Calculated properties

Q: What does r²SCAN+U give for Li2Fe3O5 (Pnna)?
A: The largest altermagnetic splitting between spin-up and spin-down bands is 1.26 eV, the mean altermagnetic band splitting is 0.367 eV and the E(lowest non-altermagnetic order) − E(lowest altermagnetic order) is 26.1 meV per magnetic atom.

Task: estimate the r2SCAN result for FeInO₃ (Pnma).
Answer: largest altermagnetic splitting between spin-up and spin-down bands 0.17 eV, mean altermagnetic band splitting 0.024 eV and E(lowest non-altermagnetic order) − E(lowest altermagnetic order) 25.5 meV per magnetic atom

Task: estimate the r2SCAN result for CaMnNbN₃ (Cc).
Answer: largest altermagnetic splitting between spin-up and spin-down bands 0.26 eV, mean altermagnetic band splitting 0.071 eV and E(lowest non-altermagnetic order) − E(lowest altermagnetic order) 0.0 meV per magnetic atom

Task: estimate the r²SCAN+U+rVV10 result for K₄AgCuSiF₁₂ (I4₁md).
Answer: largest altermagnetic splitting between spin-up and spin-down bands 0.44 eV, mean altermagnetic band splitting 0.147 eV and E(lowest non-altermagnetic order) − E(lowest altermagnetic order) 6.9 meV per magnetic atom